Calculated properties

compound & case & method & remark & result \\
\hline
a free-standing (010) film of 6 cation layers cut from polar orthorhombic (Pca21) Hf0.5Zr0.5O2 & polar axis c, Hf and Zr in alternate planes, with 3 H2O taken up on each face per 27 Å² cell & one-shot HSE06 on r2SCAN+rVV10 orbitals and geometries & not checked against measurements; some molecules are loosely bound and turn easily; sensitive to the arrangement of H & change in ionisation energy from the bare film (from the bulk band edge, mean of both faces) -1.40 eV \\
B-doped wurtzite AlN with B on 8.33% of cation sites & film orientation (0001), +3% biaxial strain, Al$_{44}$B$_4$N$_{48}$ simulation cell, one quasi-random structure & r2SCAN+rVV10 & - & volume per cation site 20.73 Å³; c/a ratio 1.527; mean internal parameter u 0.3895; mean in-plane stress (positive if tensile) 13.2 GPa \\